[HSE06 on r2SCAN geometries] heavily Se-doped InN (P6₃mc) at a doping level of 8.9×10²⁰ cm⁻³ (2.78% of N replaced), periodic array of neutral dopants, at the undoped r2SCAN lattice, no spin-orbit coupling (remark: this method missed its lab check): calculated change in the band gap (undoped host with as many electrons in jellium) = -0.088 eV, rise of the absorption edge (undoped host with as many electrons in jellium) = 1.678 eV, optical effective mass (undoped host with as many electrons in jellium) = 0.381 m_e, unscreened plasma energy (undoped host with as many electrons in jellium) = 1.80 eV
[DFT-r2SCAN] a-InGaZnO (In:Ga:Zn = 5:1:3), O atom (neighbours Ga at 1.84 Å (which has 4 O), Zn at 1.94 Å (4 O), In at 2.13 Å (5 O); 2.44 Å from the defect) at an O vacancy with one H 2.4 Å away (charge -1; as H on metal; the missing O was bonded to 2 In, 1 Ga and 1 Zn; the metals nearest to the vacant site are In at 1.5 Å, In at 1.8 Å, Zn at 2.6 Å, Ga at 2.9 Å and Zn at 3.7 Å) (remark: not checked against measurements; a learned potential made the glass; it may ionize in a larger cell; metals trap two of the electrons, and in HSE06 such forms are almost never as stable as charge +1; without the cell's charged background, about 0.2 eV higher per unit of positive charge; with the core hole its sign may differ): initial-state O 1s binding-energy shift (relative to its element's mean in the defect-free film) = -0.47 eV, initial-state O 1s binding-energy shift (relative to the same atom without the defect) = -0.89 eV
[r2SCAN on r2SCAN+rVV10 geometries] clean cubic TaN(100) in a distorted geometry, P atom (bonded to N and 2 Ta of the surface) of reacted PCl3 (split into P (on N and Ta) and 3 × Cl (on Ta)), coverage 0.65 per nm² (remark: the thin slab distorts; the surface is metastable, as it has a lower form; other products may be lower): Bader charge of P (ground state) = 0.07 e, Bader charge of P (with the core hole, counting its charge) = -0.24 e, adsorbate's gain of Bader electrons with the core hole (which overstates the charge transfer) = 1.32
[harmonic transition-state theory on optB88-vdW//rev-vdW-DF2] dissociation of adsorbed CH3CHOH into adsorbed CH2CHOH and H on Pt(111) (remark: the same calculation in rev-vdW-DF2 missed its lab check on barriers): log10 of the forward rate constant in s⁻¹ (200 °C) = 4.6, log10 of the forward rate constant in s⁻¹ (300 °C) = 6.0, log10 of the forward rate constant in s⁻¹ (400 °C) = 7.0, log10 of the backward rate constant in s⁻¹ (300 °C, per site at unit coverages) = 5.0